Relaxed structures from a DFT study of interstitial H in amorphous In-Ge oxide (In:Ge = 5:1)

They can include metastable forms and reference structures, such as a clean host or a free molecule. Learned potentials proposed many of the starting structures, and made any amorphous part.

A periodic cell (Ge10HIn50O95, charge -1), relaxed in HSE06:
156
Lattice="12.7731 0 0 0 12.7731 0 0 0 12.7731" pbc="T T T"
O 1.757 6.598 0.022
O 4.677 6.84 0.043
O 7.839 6.588 0.119
O 4.135 4.224 0.268
In 6.136 5.141 0.28
O 5.979 1.09 0.415
O 0.469 4.038 0.379
In 9.336 5.018 0.577
O 3.089 9.395 0.573
O 12.105 1.094 0.719
O 0.762 11.308 0.671
O 10.26 3.19 0.798
O 11.023 6.316 0.779
O 6.056 8.951 0.783
Ge 4.401 8.305 0.909
O 7.591 3.73 1.016
In 9.057 11.169 1.046
In 0.268 5.911 1.309
In 8.696 1.957 1.418
O 9.305 9.041 1.429
In 12.079 3.008 1.736
In 2.765 11.349 1.656
O 9.641 0.217 1.939
In 0.168 9.763 1.931
In 7.768 7.701 1.955
O 4.16 2.189 2.141
O 7.3 11.39 2.123
O 1.838 0.551 2.194
In 6.072 0.315 2.35
In 3.812 4.382 2.446
O 0.746 7.785 2.375
O 11.218 10.78 2.426
O 5.703 5.204 2.457
O 8.609 5.881 2.529
O 3.958 7.9 2.599
O 4.406 11.872 2.755
In 11.483 0.061 2.908
O 12.241 4.88 3.041
O 2.298 5.752 3
Ge 2.766 1.664 3.129
In 7.424 4.14 3.175
Ge 2.259 7.489 3.184
O 1.763 10.178 3.193
O 7.27 1.903 3.307
O 2.106 3.277 3.316
O 12.053 1.929 3.447
O 9.549 3.581 3.522
O 6.718 8.535 3.522
In 10.291 5.554 3.746
In 10.473 9.555 3.934
In 7.161 10.523 4.01
O 10.335 7.567 4.073
In 4.957 7.929 4.54
O 6.318 12.379 4.58
O 3.48 1.22 4.656
In 0.921 4.495 4.689
O 9.082 10.775 4.704
O 2.738 7.931 4.803
In 4.243 12.006 4.822
O 12.613 12.049 4.766
O 10.264 0.563 5
In 10.658 2.635 4.97
O 4.766 4.262 5.207
O 7.555 4.729 5.165
O 12.095 9.239 5.166
In 1.072 10.285 5.244
O 4.803 9.841 5.311
In 7.444 1.268 5.416
O 0.559 6.502 5.392
O 12.326 3.406 5.856
O 10.295 5.556 5.892
O 6.113 6.877 5.905
O 2.631 11.408 5.87
Ge 6.056 5.088 5.982
In 11.278 7.448 6.026
Ge 11.521 12.621 5.989
In 3.907 2.631 6.308
O 7.165 9.889 6.29
O 8.942 2.618 6.4
O 2.161 3.864 6.368
Ge 1.834 7.191 6.42
O 5.754 1.64 6.65
O 3.396 6.624 6.907
O 9.552 8.657 6.908
Ge 5.519 10.051 6.905
In 8.969 10.87 6.853
O 1.316 8.78 6.981
In 8.821 4.756 7.092
O 10.942 11.431 7.125
O 8.065 0.075 7.179
In 7.582 7.904 7.203
O 12.023 0.986 7.264
In 0.797 2.474 7.252
O 5.06 11.668 7.299
O 2.637 1.321 7.436
O 6.64 4.653 7.585
In 2.878 12.026 7.82
O 1.109 6.062 7.936
O 5.703 8.73 8.014
O 11.479 7.336 8.169
O 0.918 11.52 8.184
In 6.199 0.41 8.294
In 9.111 1.687 8.293
O 4.127 3.465 8.428
In 3 5.23 8.406
O 8.387 6.508 8.472
O 9.861 3.702 8.69
In 1.124 9.605 8.942
O 8.764 10.283 8.898
In 11.946 12.318 8.94
In 10.25 8.829 9.014
O 3.269 9.999 9.01
Ge 12.711 6.546 9.102
O 7.264 2.174 9.274
O 1.017 2.478 9.294
In 5.92 3.868 9.437
O 3.8 0.053 9.563
O 10.056 0.388 9.633
In 3.042 2.01 9.625
In 4.553 8.334 9.719
O 11.74 10.21 9.672
O 4.29 6.249 9.767
O 12.067 5.199 10.028
O 0.626 7.813 10.064
O 6.86 12.386 10.093
Ge 10.581 4.205 10.194
O 2.179 4.687 10.336
In 8.755 11.575 10.468
In 8.002 6.557 10.607
O 6.611 8.152 10.69
O 4.992 2.361 10.832
O 9.674 7.948 10.818
O 11.391 2.855 10.929
In 3.398 11.267 10.891
O 12.566 0.04 10.978
O 6.614 4.982 10.993
H 3.146 8.04 10.999
O 1.485 10.296 10.998
In 0.679 3.514 11.118
O 9.461 5.041 11.189
O 4.972 9.996 11.216
In 6.831 1.318 11.286
In 3.321 5.712 11.654
In 12.267 10.825 11.675
In 10.766 1.012 11.82
O 2.218 2.07 11.763
In 1.554 8.429 11.937
Ge 6.485 9.446 11.856
O 7.828 10.493 12.063
O 10.268 11.518 12.065
O 8.699 1.16 12.167
O 3.199 12.463 12.62
In 1.169 0.513 12.722
In 10.411 8.06 12.697
In 4.117 2.023 12.755
O 12.312 8.964 12.769

A periodic cell (Ge10In50O95), relaxed in r2SCAN:
155
Lattice="12.7731 0 0 0 12.7731 0 0 0 12.7731" pbc="T T T"
In 1.188 0.469 0.011
In 4.136 1.984 0.008
O 4.664 6.8 0.004
O 12.267 8.935 0.018
O 7.852 6.572 0.062
In 6.139 5.128 0.238
O 6.001 1.058 0.411
O 0.478 3.992 0.372
O 4.158 4.159 0.36
In 9.347 4.959 0.525
O 3.056 9.275 0.495
O 10.251 3.1 0.721
O 11.025 6.263 0.732
O 0.801 11.23 0.693
O 12.107 1.03 0.77
O 6.061 8.898 0.793
O 7.573 3.697 0.939
Ge 4.403 8.245 0.905
In 9.061 11.168 1.06
In 0.267 5.863 1.309
In 8.65 1.904 1.398
O 9.305 9.014 1.495
In 12.048 2.975 1.74
In 2.785 11.249 1.659
O 9.639 0.209 1.967
In 7.75 7.64 1.956
In 0.133 9.724 1.986
O 7.268 11.389 2.085
O 1.853 0.478 2.225
O 4.237 2.082 2.198
O 0.727 7.73 2.326
In 6.018 0.319 2.368
O 5.753 5.261 2.448
O 11.194 10.787 2.382
O 8.633 5.819 2.465
In 3.886 4.368 2.574
O 3.955 7.897 2.6
O 4.418 11.759 2.767
In 11.499 0.05 2.917
O 12.247 4.844 3.031
O 2.31 5.763 3.015
Ge 2.782 1.616 3.142
In 7.443 4.11 3.136
Ge 2.237 7.526 3.196
O 1.824 10.004 3.194
O 7.267 1.907 3.285
O 2.153 3.253 3.282
O 12.123 1.916 3.473
O 9.583 3.52 3.46
O 6.742 8.498 3.53
In 10.29 5.508 3.732
In 10.395 9.493 3.83
In 7.145 10.518 3.974
O 10.24 7.517 4.082
In 4.972 7.888 4.522
O 9.091 10.792 4.644
O 6.313 12.393 4.569
O 3.462 1.183 4.693
In 0.945 4.479 4.659
O 2.755 7.901 4.836
In 4.236 11.973 4.831
O 12.679 12.033 4.757
O 10.3 0.523 4.988
In 10.689 2.612 4.962
O 12.117 9.18 4.984
O 4.811 4.243 5.105
O 7.617 4.723 5.124
O 4.839 9.83 5.256
In 1.075 10.236 5.253
In 7.471 1.258 5.395
O 0.569 6.487 5.392
O 12.339 3.423 5.859
Ge 6.103 5.054 5.931
O 10.354 5.518 5.876
O 6.131 6.845 5.894
O 2.634 11.352 5.901
In 11.316 7.435 5.986
Ge 11.571 12.594 5.981
O 7.213 9.882 6.238
In 3.933 2.646 6.298
O 2.191 3.864 6.319
O 8.969 2.602 6.369
Ge 1.854 7.159 6.424
O 5.791 1.664 6.666
Ge 5.565 10.047 6.847
In 9.028 10.862 6.803
O 9.618 8.654 6.856
O 3.431 6.641 6.957
O 1.264 8.737 6.987
In 8.869 4.741 7.071
In 7.647 7.887 7.117
O 11.02 11.377 7.113
O 8.106 0.05 7.154
In 0.81 2.494 7.249
O 12.009 0.992 7.263
O 5.075 11.655 7.264
O 2.674 1.36 7.462
O 6.685 4.625 7.547
In 2.903 12.062 7.824
O 5.746 8.708 7.942
O 1.108 5.968 7.951
In 9.211 1.641 8.246
O 11.494 7.299 8.166
O 0.955 11.526 8.212
In 6.239 0.372 8.274
O 4.188 3.55 8.386
O 8.429 6.508 8.436
In 3.032 5.298 8.495
O 9.937 3.674 8.64
In 1.122 9.588 8.939
O 8.778 10.26 8.859
In 10.267 8.809 8.993
O 3.284 10.02 9.023
In 11.986 12.333 8.957
Ge 12.718 6.513 9.108
O 7.358 2.098 9.28
O 0.974 2.394 9.302
In 6.027 3.741 9.383
O 3.834 0.084 9.572
O 10.088 0.347 9.642
In 3.065 2.085 9.64
In 4.621 8.472 9.656
O 11.779 10.177 9.672
O 3.661 6.728 9.998
O 12.107 5.168 10.086
O 0.688 7.766 10.07
O 6.835 12.289 10.077
Ge 10.596 4.167 10.177
O 2.412 4.364 10.355
In 8.772 11.534 10.461
In 7.997 6.551 10.558
O 6.612 8.168 10.639
O 5.031 2.352 10.829
O 9.682 7.913 10.798
O 11.383 2.804 10.919
O 6.419 5.108 10.871
In 3.401 11.299 10.896
O 12.6 0.011 11.019
O 1.527 10.207 11.016
In 0.676 3.429 11.122
O 9.39 4.956 11.125
In 6.827 1.226 11.277
O 4.915 9.93 11.277
In 12.271 10.796 11.69
O 2.229 2.01 11.808
In 3.287 5.564 11.756
In 10.767 0.981 11.857
Ge 6.484 9.415 11.868
In 1.444 8.388 11.988
O 7.843 10.441 12.068
O 10.278 11.471 12.071
O 8.688 1.029 12.167
O 1.717 6.541 12.711
In 10.358 8.031 12.708
O 3.241 12.419 12.66

A periodic cell (Ge10HIn50O95, charge +1), relaxed in r2SCAN:
156
Lattice="12.7731 0 0 0 12.7731 0 0 0 12.7731" pbc="T T T"
O 7.752 6.496 0.046
O 1.666 6.585 0.087
O 5.854 0.495 0.207
In 6.112 5.031 0.283
O 0.53 4.016 0.37
O 4.102 4.069 0.368
In 9.3 4.928 0.482
O 4.556 6.593 0.538
O 3.041 9.292 0.612
O 12.114 1.013 0.727
O 10.317 3.12 0.699
O 10.955 6.25 0.707
O 6.012 8.809 0.807
O 0.879 11.237 0.778
O 7.548 3.58 0.938
In 9.027 11.153 1.023
Ge 4.348 8.22 1.089
In 0.186 5.907 1.326
In 2.91 11.341 1.401
O 9.325 9.013 1.526
In 8.857 1.922 1.605
In 12.131 2.965 1.712
In 7.736 7.629 1.89
In 0.294 9.599 1.949
O 9.714 0.107 2.016
O 1.922 0.539 2.124
O 4.412 1.856 2.055
O 7.249 11.375 2.065
In 6.019 0.29 2.412
O 8.592 5.781 2.436
O 11.383 10.69 2.412
In 3.791 4.612 2.486
O 5.753 5.175 2.509
O 0.579 7.626 2.509
O 4.403 11.649 2.701
O 3.865 7.952 2.783
In 11.63 12.735 2.837
Ge 2.925 1.626 3.036
O 12.228 4.798 3.026
O 2.313 3.266 3.204
In 7.407 4.064 3.16
O 2.263 5.842 3.218
O 7.304 1.836 3.283
O 12.082 1.861 3.417
O 9.541 3.451 3.4
Ge 2.097 7.664 3.514
O 6.803 8.448 3.536
O 1.779 9.553 3.543
In 10.261 5.479 3.684
In 10.432 9.456 3.792
O 10.362 7.47 4.035
In 7.165 10.479 3.95
In 5.047 7.84 4.517
O 6.281 12.34 4.543
O 3.542 1.156 4.609
In 1.008 4.599 4.607
O 9.104 10.747 4.617
In 4.184 11.88 4.754
O 12.642 12.074 4.801
In 10.698 2.615 4.921
O 10.205 0.553 5.01
O 7.626 4.732 5.134
O 2.968 7.603 5.146
O 4.804 4.226 5.209
O 4.824 9.806 5.225
O 11.923 9.27 5.264
In 7.532 1.169 5.394
O 0.652 6.624 5.404
In 0.919 10.248 5.42
O 12.427 3.408 5.713
O 10.354 5.453 5.845
O 2.577 11.343 5.849
Ge 6.127 5.008 5.982
O 6.073 6.797 5.988
In 11.274 7.396 5.999
Ge 11.476 12.622 5.977
O 7.193 9.857 6.216
In 3.984 2.554 6.258
O 2.245 3.887 6.326
O 8.983 2.605 6.356
Ge 1.887 7.19 6.619
O 5.837 1.626 6.657
Ge 5.554 10.054 6.806
In 9.022 10.782 6.773
O 9.537 8.589 6.854
In 0.786 2.387 7.09
In 8.882 4.725 7.096
In 7.589 7.858 7.147
O 1.276 8.778 7.08
O 10.966 11.409 7.132
O 8.123 0.01 7.157
O 5.064 11.653 7.233
O 11.925 1.023 7.283
O 2.612 1.298 7.385
O 6.723 4.585 7.59
O 3.287 6.766 7.726
In 2.891 11.994 7.764
O 0.88 5.92 7.851
O 5.698 8.719 7.919
In 9.222 1.636 8.225
O 11.378 7.259 8.18
O 0.902 11.557 8.177
In 6.256 0.346 8.274
In 2.579 4.779 8.318
O 4.181 3.409 8.439
O 8.354 6.541 8.535
O 9.977 3.668 8.625
O 8.743 10.223 8.839
O 1.217 2.961 9.048
In 10.171 8.736 9.018
In 1.016 9.644 8.988
O 3.262 10.03 8.978
In 11.883 12.268 8.952
Ge 12.632 6.524 9.118
In 4.245 8.152 9.23
O 7.381 2.149 9.272
In 6.005 3.762 9.419
O 3.89 0.048 9.475
In 3.064 1.952 9.573
O 10.041 0.357 9.686
O 11.705 10.167 9.695
O 0.615 7.793 10.022
O 6.913 12.336 10.08
Ge 10.551 4.165 10.197
O 12.028 5.231 10.164
O 2.343 4.809 10.399
In 8.768 11.44 10.473
In 7.81 6.67 10.62
O 6.299 8.298 10.652
In 3.465 11.224 10.792
O 5.14 2.328 10.917
O 11.452 2.811 10.866
O 6.164 5.231 10.872
O 9.583 7.915 10.855
O 3.414 7.613 10.951
O 1.529 10.269 11.017
O 12.588 12.771 10.977
In 0.714 3.629 11.079
O 9.258 4.886 11.091
In 6.974 1.294 11.25
O 2.184 2.09 11.585
In 12.284 10.778 11.724
In 10.743 1.007 11.826
In 3.299 5.705 11.902
In 1.625 8.347 11.862
Ge 6.346 9.522 11.903
O 5.108 10.724 11.875
O 7.907 10.289 12.069
O 10.29 11.483 12.071
O 8.689 1.052 12.33
O 3.144 12.57 12.458
In 1.149 0.521 12.658
In 4.071 1.93 12.698
In 10.405 8.069 12.713
H 5.628 12.36 12.655
O 12.338 8.915 12.752

A periodic cell (Ge10HIn50O95, charge +1), relaxed in HSE06:
156
Lattice="12.7731 0 0 0 12.7731 0 0 0 12.7731" pbc="T T T"
O 1.63 6.557 0.037
O 12.38 8.93 0.015
O 7.696 6.485 0.11
In 10.47 8.093 0.052
O 5.865 0.478 0.174
O 0.502 4.029 0.327
O 4.087 4.06 0.323
In 6.094 5 0.297
In 9.292 4.943 0.469
O 12.097 1.038 0.629
O 4.477 6.54 0.618
O 10.3 3.153 0.727
O 2.992 9.254 0.684
O 10.939 6.249 0.781
O 5.937 8.784 0.834
O 0.93 11.235 0.794
O 7.57 3.586 0.93
In 8.978 11.152 1.003
Ge 4.287 8.174 1.189
In 0.19 5.9 1.318
In 2.98 11.365 1.276
In 8.861 1.901 1.538
In 12.136 2.941 1.643
O 9.312 9.045 1.558
In 7.746 7.635 1.929
O 9.726 0.088 1.965
O 1.979 0.601 2.032
O 4.465 1.836 2.005
In 0.428 9.583 1.983
O 7.246 11.384 2.097
In 6.02 0.286 2.391
In 3.765 4.705 2.39
O 5.752 5.086 2.503
O 8.597 5.786 2.462
O 0.556 7.59 2.503
O 11.502 10.661 2.471
O 4.377 11.669 2.663
O 3.85 7.904 2.855
In 11.585 12.692 2.897
Ge 2.979 1.646 2.979
O 12.263 4.757 3.011
In 7.445 4.046 3.135
O 2.388 3.282 3.166
O 2.249 5.806 3.248
O 7.348 1.813 3.251
O 12.139 1.819 3.327
O 9.577 3.485 3.427
O 6.816 8.468 3.547
In 10.328 5.498 3.628
O 1.701 9.394 3.732
Ge 1.905 7.535 3.763
In 10.467 9.472 3.794
O 10.388 7.484 4.005
In 7.16 10.488 3.976
In 5.055 7.867 4.521
O 6.247 12.351 4.526
O 3.557 1.168 4.566
In 1.051 4.535 4.57
O 9.1 10.718 4.62
In 4.141 11.878 4.7
In 10.774 2.551 4.812
O 12.72 12.054 4.85
O 10.339 0.495 4.913
O 7.582 4.569 5.153
O 0.821 6.728 5.247
O 3.087 7.537 5.243
O 4.863 9.851 5.194
In 7.497 1.158 5.36
O 4.776 4.303 5.399
O 11.865 9.293 5.361
In 0.9 10.23 5.515
O 12.444 3.379 5.668
O 10.352 5.492 5.814
O 6.174 6.807 5.944
O 2.602 11.319 5.857
In 11.12 7.467 6.025
Ge 11.543 12.611 5.992
Ge 6.162 5.034 6.054
In 3.987 2.548 6.247
O 9.071 2.476 6.301
O 2.231 3.87 6.32
O 7.176 9.905 6.263
O 5.862 1.66 6.643
Ge 1.967 7.199 6.654
O 9.455 8.571 6.827
Ge 5.528 10.096 6.798
In 9.041 10.748 6.772
In 8.946 4.516 6.901
O 8.128 0.007 7.112
In 0.791 2.384 7.081
O 1.314 8.762 7.109
O 10.941 11.443 7.131
In 7.518 7.892 7.195
O 11.965 1.009 7.285
O 5.046 11.676 7.273
O 2.621 1.311 7.361
O 6.886 4.735 7.656
O 0.88 5.952 7.733
O 3.293 6.752 7.83
In 2.862 12.008 7.754
O 5.604 8.728 7.871
O 0.875 11.507 8.122
In 6.291 0.344 8.228
In 9.222 1.588 8.222
O 11.374 7.306 8.173
In 2.575 4.769 8.304
O 4.214 3.435 8.456
O 9.911 3.655 8.609
O 8.367 6.977 8.792
O 8.786 10.228 8.838
O 1.24 2.984 9.015
Ge 12.65 6.535 9.043
In 0.981 9.629 9.007
O 3.237 10.04 8.993
In 11.863 12.187 8.953
In 9.998 8.58 9.09
O 7.374 2.138 9.235
In 4.224 8.185 9.264
In 6.048 3.785 9.425
O 3.812 0.059 9.468
In 3.076 1.977 9.562
O 10.042 0.329 9.67
O 11.696 10.12 9.715
O 12.028 5.214 10.034
O 0.67 7.744 9.984
O 6.924 12.332 10.034
Ge 10.534 4.183 10.158
O 2.315 4.84 10.373
In 8.751 11.394 10.48
O 6.22 8.387 10.708
O 11.434 2.834 10.832
In 7.736 6.788 10.751
In 3.43 11.237 10.758
O 5.168 2.33 10.91
O 6.172 5.238 10.896
In 0.706 3.643 11.045
O 3.434 7.627 10.992
O 9.54 8.017 11.048
O 1.52 10.25 11.024
O 12.582 12.724 10.952
O 9.298 4.941 11.089
In 6.967 1.264 11.217
O 2.175 2.112 11.551
In 12.269 10.753 11.725
In 10.749 0.985 11.755
In 3.286 5.712 11.879
In 1.63 8.339 11.866
Ge 6.247 9.571 11.987
O 5.002 10.765 11.959
O 7.792 10.374 12.104
O 10.259 11.452 12.059
O 8.701 1.091 12.273
O 3.122 12.616 12.384
In 1.137 0.529 12.637
H 5.609 12.353 12.628
In 4.069 1.928 12.665

A periodic cell (Ge10HIn50O95, charge +1), relaxed in r2SCAN:
156
Lattice="12.7731 0 0 0 12.7731 0 0 0 12.7731" pbc="T T T"
O 12.316 8.867 0
O 7.82 6.54 0.058
O 1.768 6.589 0.161
In 6.145 5.087 0.294
O 4.707 6.752 0.274
O 5.97 1.067 0.366
O 0.504 4.034 0.357
O 4.156 4.126 0.386
O 3.123 9.42 0.413
In 9.334 4.949 0.524
O 12.144 1.062 0.725
O 10.292 3.1 0.666
O 0.764 11.271 0.691
O 10.995 6.26 0.765
O 6.025 8.981 0.771
O 7.602 3.665 0.939
Ge 4.372 8.306 0.939
In 9.077 11.184 1.042
In 0.231 5.904 1.334
In 8.748 1.898 1.453
O 9.295 9.034 1.455
In 12.08 3.005 1.713
In 2.716 11.325 1.76
In 7.743 7.669 1.908
In 0.194 9.643 1.914
O 9.743 0.184 1.962
O 7.288 11.442 2.064
O 4.205 2.028 2.214
In 6.012 0.346 2.334
O 1.755 0.49 2.292
O 11.274 10.741 2.365
O 5.765 5.194 2.494
O 8.613 5.851 2.46
O 0.715 7.697 2.516
In 3.905 4.321 2.613
O 3.875 8.016 2.638
In 11.689 0.019 2.755
O 4.411 11.805 2.785
O 12.256 4.844 3.036
O 2.378 5.711 3.149
Ge 2.749 1.599 3.177
O 7.332 1.884 3.243
In 7.466 4.109 3.151
O 1.751 10.1 3.243
O 2.143 3.237 3.307
Ge 2.241 7.449 3.329
O 12.08 1.908 3.423
O 9.589 3.546 3.402
O 6.748 8.539 3.492
In 10.293 5.554 3.686
In 10.454 9.538 3.852
In 7.17 10.551 3.942
O 10.327 7.551 4.054
In 5.004 7.96 4.493
O 6.344 12.395 4.577
O 3.414 1.177 4.745
In 0.978 4.499 4.659
O 9.098 10.798 4.651
In 4.257 11.992 4.85
O 12.589 12.119 4.764
In 10.712 2.672 4.911
O 2.853 7.838 4.946
O 10.142 0.619 5.021
O 4.791 4.221 5.13
O 7.614 4.792 5.12
O 12.067 9.248 5.146
In 7.683 1.198 5.3
O 4.82 9.881 5.287
In 1.014 10.326 5.287
O 0.646 6.51 5.378
O 12.422 3.35 5.805
O 10.383 5.497 5.83
Ge 6.084 5.064 5.923
O 6.057 6.859 5.904
O 2.628 11.381 5.909
Ge 11.424 12.641 5.95
In 11.308 7.431 5.994
O 7.187 9.879 6.245
In 4.025 2.563 6.311
O 9.01 2.683 6.355
O 2.23 3.757 6.365
Ge 1.874 7.172 6.504
O 5.925 1.672 6.551
In 9.014 10.798 6.808
O 9.537 8.634 6.866
Ge 5.561 10.092 6.87
O 1.27 8.751 7.009
O 8.253 0.069 7.121
In 8.874 4.781 7.059
In 7.57 7.867 7.133
O 10.982 11.383 7.082
In 0.827 2.301 7.159
O 11.895 1.009 7.29
O 3.316 6.554 7.275
O 5.102 11.697 7.367
O 6.678 4.646 7.534
O 2.747 1.229 7.598
O 0.883 5.93 7.904
O 5.676 8.726 7.95
In 2.919 11.914 7.887
In 6.459 0.465 8.14
In 9.343 1.722 8.209
O 11.333 7.256 8.158
O 0.904 11.543 8.192
In 2.617 4.838 8.276
O 4.214 3.452 8.367
O 8.374 6.516 8.468
O 10.012 3.741 8.617
In 1.025 9.589 8.931
O 8.72 10.29 8.882
In 11.889 12.243 8.94
In 10.166 8.785 9.019
O 1.201 2.887 9.106
Ge 12.578 6.515 9.104
O 3.185 10.081 9.055
O 7.444 2.19 9.264
In 6.026 3.785 9.362
O 10.056 0.374 9.651
In 3.123 2.065 9.651
In 4.571 8.568 9.668
O 11.69 10.173 9.663
O 3.782 12.722 9.846
O 0.471 7.809 10.037
O 6.747 12.419 10.029
H 4.749 12.623 9.985
Ge 10.594 4.161 10.205
O 12.054 5.229 10.2
O 2.491 4.622 10.398
In 8.712 11.596 10.461
In 7.936 6.543 10.592
O 3.254 7.492 10.726
O 6.533 8.157 10.68
O 5.03 2.326 10.782
O 11.475 2.791 10.847
O 9.632 7.882 10.825
O 6.278 5.157 10.881
O 1.403 10.176 11.014
O 12.601 12.766 10.971
In 0.743 3.585 11.094
O 9.318 4.88 11.124
O 5.067 10.182 11.108
In 3.246 11.086 11.188
In 6.89 1.341 11.279
O 2.221 2.039 11.679
In 12.23 10.76 11.71
In 10.784 1.004 11.82
In 1.557 8.258 11.815
In 3.341 5.687 11.873
Ge 6.473 9.467 11.854
O 7.855 10.467 12.044
O 10.279 11.498 12.052
O 8.706 1.013 12.191
In 1.17 0.485 12.689
In 10.382 8.035 12.706
O 3.188 12.485 12.738
In 4.121 1.988 12.769

A periodic cell (Ge10HIn50O95, charge +1), relaxed in HSE06:
156
Lattice="12.7731 0 0 0 12.7731 0 0 0 12.7731" pbc="T T T"
O 7.801 6.525 0.072
O 1.736 6.59 0.138
In 6.145 5.079 0.299
O 4.688 6.739 0.299
O 5.959 1.062 0.366
O 0.5 4.04 0.359
O 4.158 4.128 0.356
O 3.116 9.413 0.427
In 9.333 4.968 0.543
O 12.134 1.071 0.694
O 10.287 3.139 0.726
O 0.741 11.285 0.683
O 11.001 6.27 0.753
O 6.014 8.975 0.751
Ge 4.368 8.305 0.935
O 7.614 3.678 0.965
In 9.062 11.165 1.016
In 0.225 5.907 1.34
In 8.76 1.903 1.437
O 9.273 9.032 1.363
In 12.09 3.003 1.705
In 2.703 11.355 1.755
O 9.736 0.164 1.917
In 7.761 7.683 1.894
In 0.209 9.643 1.893
O 7.3 11.434 2.075
O 4.18 2.057 2.188
In 6.037 0.333 2.324
O 1.762 0.511 2.28
O 11.291 10.708 2.402
O 5.755 5.139 2.491
O 8.623 5.88 2.483
O 0.761 7.713 2.508
In 3.891 4.303 2.568
O 3.89 8.017 2.638
In 11.667 0.003 2.725
O 4.397 11.855 2.77
O 12.258 4.846 3.035
O 2.386 5.691 3.102
Ge 2.757 1.604 3.174
O 7.349 1.868 3.242
In 7.479 4.116 3.159
O 1.733 10.152 3.231
O 2.146 3.232 3.333
Ge 2.276 7.414 3.314
O 12.036 1.885 3.39
O 9.583 3.586 3.456
O 6.759 8.552 3.475
In 10.3 5.573 3.706
In 7.201 10.55 3.945
O 10.456 7.571 4.028
In 10.532 9.57 3.952
In 5.028 7.972 4.49
O 6.35 12.377 4.575
O 3.439 1.179 4.73
In 0.971 4.484 4.663
O 9.107 10.774 4.677
O 12.56 12.088 4.748
In 4.266 11.993 4.83
In 10.705 2.654 4.904
O 2.882 7.797 4.926
O 10.146 0.623 5.045
O 7.587 4.768 5.134
O 4.776 4.226 5.189
In 7.654 1.209 5.312
O 12.093 9.261 5.266
O 4.819 9.878 5.294
In 1.038 10.339 5.274
O 0.678 6.488 5.381
O 12.414 3.33 5.788
O 10.343 5.539 5.847
Ge 6.074 5.068 5.946
O 6.074 6.864 5.897
O 2.643 11.396 5.896
Ge 11.433 12.64 5.948
In 11.315 7.424 6.017
In 4.014 2.559 6.32
O 7.183 9.876 6.258
O 9.002 2.673 6.372
O 2.214 3.736 6.377
Ge 1.902 7.157 6.495
O 5.904 1.652 6.558
In 9.002 10.801 6.824
O 9.525 8.63 6.88
Ge 5.559 10.088 6.87
O 1.347 8.741 7.01
O 8.228 0.071 7.119
In 8.86 4.77 7.064
O 10.954 11.408 7.086
In 0.823 2.31 7.169
In 7.565 7.868 7.152
O 11.965 0.974 7.274
O 3.32 6.511 7.27
O 5.098 11.68 7.386
O 6.673 4.647 7.55
O 2.744 1.222 7.605
O 0.889 5.931 7.905
In 2.91 11.91 7.877
O 5.666 8.728 7.951
In 6.444 0.45 8.138
In 9.289 1.728 8.228
O 11.355 7.279 8.165
O 0.909 11.516 8.191
In 2.605 4.825 8.282
O 4.2 3.446 8.391
O 8.354 6.514 8.474
O 9.972 3.733 8.647
In 1.042 9.576 8.922
O 8.733 10.289 8.885
In 11.891 12.225 8.921
In 10.17 8.786 9.02
O 1.209 2.888 9.113
Ge 12.59 6.516 9.101
O 3.187 10.088 9.062
O 7.408 2.18 9.263
In 6.013 3.782 9.37
O 10.057 0.374 9.626
In 3.115 2.051 9.648
In 4.575 8.585 9.674
O 11.694 10.166 9.658
O 3.762 12.718 9.845
O 0.496 7.803 10.027
O 6.764 12.423 10.021
H 4.724 12.629 9.981
Ge 10.588 4.168 10.216
O 12.046 5.227 10.174
O 2.458 4.661 10.404
In 8.716 11.593 10.444
In 7.933 6.543 10.6
O 6.539 8.17 10.688
O 5.024 2.303 10.784
O 3.28 7.511 10.751
O 9.623 7.89 10.819
O 11.47 2.809 10.872
O 6.303 5.137 10.887
O 1.403 10.17 11.011
O 12.591 12.756 10.952
In 0.744 3.593 11.098
O 9.34 4.908 11.146
O 5.052 10.181 11.115
In 3.236 11.082 11.179
In 6.879 1.322 11.28
O 2.218 2.037 11.675
In 12.228 10.761 11.692
In 10.784 0.99 11.788
In 1.564 8.261 11.805
In 3.325 5.7 11.88
Ge 6.465 9.48 11.851
O 7.816 10.517 12.031
O 10.268 11.499 12.028
O 8.716 1.079 12.169
In 1.156 0.486 12.671
In 10.405 8.029 12.68
O 3.158 12.474 12.721
In 4.117 1.991 12.759
O 12.317 8.883 12.761
